compound  space group  system  functional  remark  gallium-69 contact hyperfine constant [MHz]  axial hyperfine coupling constant b of ⁶⁹Ga (with A∥ = a + 2b) [MHz]
wurtzite gallium mononitride  P6_3mc, No. 186  germanium-manganese pair (Ge(Ga)–Mn(Ga)), charge +1, spin 2, about C1 symmetry, nucleus: Ga with 4 N at 1.93 to 1.95 Å, 3.21 Å from the atom with the most spin  r2SCAN on HSE06 geometries  the isotropic part lacks core polarization; in a test radical the isotropic part was over 25% off the all-electron value  18.2  1.10